Computed values

CuGdO₂ (#194), -1% biaxial strain in the (0001) plane / HSE06 hybrid DFT (remark: without LO-TO splitting) / highest Γ-point phonon frequency: 724 cm-1